First-principles data

Crystal  System  Method  Remark  Quadrupole coupling C_Q of ⁷¹Ga [MHz]
InGaZnO$_4$ in the amorphous phase  Ga atom (bonded to 4 O; to 5 O without the defect; 3.01 Å from the defect) at an O vacancy holding one H (charge +1; as H on metal; the missing O was bonded to 1 Ga and 3 Zn; nearest metals Zn at 1.8 Å, Zn at 1.9 Å, Zn at 2.6 Å, Ga at 3.0 Å and In at 3.4 Å)  LAK on r2SCAN geometries  such values missed their lab check; a learned potential made the glass  -23.1